Computed values

Task: estimate the r²SCAN result for a (100) slab of tetragonal O<sub>6</sub>SnSr<sub>2</sub>Ti [P4/mbm, No. 127] (5.7 Å thick film).
Answer: E<sub>vac</sub> − E<sub>VBM</sub> 5.80 eV

Q: What does GGA-PBEsol give for the (100) surface of RhCuF8 [Imm2] (9.3 Å film)?
A: The work function Φ is 8.46 eV.

Task: estimate the LDA result for tetragonal GeSc<sub>2</sub>Te<sub>4</sub> [I-4m2, No. 119].
Answer: volume per atom 27.4 A^3/atom

Q: What does r²SCAN give for Sb substituting for Sn (site 2 of 2) in VSn2 [Fddd] (12.5% Sb)?
A: The a is 5.449 angstrom, the lattice parameter b is 9.433 angstrom, the c is 18.75 angstrom, the average distance from the impurity site to the 15 nearest atoms is 3.258 angstrom and the volumetric strain based on volume per atom is -0.221 %.

Q: What does LDA give for a (100) slab of FeB-type hafnium monosilicide (13.7 Å thick film)?
A: The electronic DOS in a window of about ±0.2 eV centered on the Fermi energy is 0.523 states/eV per atom.

Q: What does PW91 give for Zn on the In site in trigonal InN<sub>3</sub>Sc<sub>2</sub> [P-3m1, No. 164] (1 out of 6)?
A: The calculated largest energy gap near the Fermi level is 0.563 eV and the calculated energy gap between occupied and unoccupied states is 0.000 eV.

Task: estimate the SevenNet-0 (machine-learned potential) result for N on the O site (site 1 of 4) in monoclinic NbO<sub>8</sub>TaY<sub>2</sub> [C2, No. 5] (1 out of 16).
Answer: energy of substitution 4.94 eV

Task: estimate the EAM (force field) result for tetragonal CoFe<sub>2</sub>Pd [P4/mmm, No. 123].
Answer: Voigt–Reuss–Hill shear modulus 38.47 GPa, E<sub>VRH</sub> 106.7 GPa, C11 223.9 GPa, C12 127.2 GPa, C13 158.8 GPa and C33 152.1 GPa

Q: What does GGA-PBE give for Pb on the In site in chalcopyrite silver indium selenide [I-42d, No. 122] (1 out of 8) (remark: doubtful)?
A: The net spin magnetisation per cell is 0.500 Bohr magnetons and the largest atomic spin magnetic moment is 0.057 Bohr magnetons.

Task: estimate the GGA-PBEsol result for a (001) slab of B1 lithium chloride (15.4 Å thick film).
Answer: electron affinity 1.12 eV

Task: estimate the GGA-PBE result for a neutral Ge antisite on the Si site (site 9 of 10) in triclinic Ge<sub>2</sub>Si<sub>5</sub> [P1, No. 1] (28-atom cell, Si-rich growth conditions) (remark: doubtful: it includes the strain energy of another functional's geometry).
Answer: formation energy -0.01 eV

Q: What does r²SCAN give for Cd on the Bi site in a sheet of BiSbSe<sub>4</sub>Sn (1 out of 4)?
A: The calculated largest energy gap near the Fermi level is 0.716 eV and the calculated energy gap between occupied and unoccupied states is 0.000 eV.